Computed values

GaN, fixed AlN cell; DFT (PBE); mean distance to the nearest neighbour 1.906 Å; mean distance from the Ga site to its 4 nearest neighbours 1.907 Å
gamma-CuBr (F-43m), +2% biaxial strain in the (111) plane, other dimensions held; DFT (PBE); mean distance to the nearest neighbour 2.509 Å; shortest distance from Cu to its first shell of neighbours 2.509 Å; longest distance from Cu to its first shell of neighbours 2.511 Å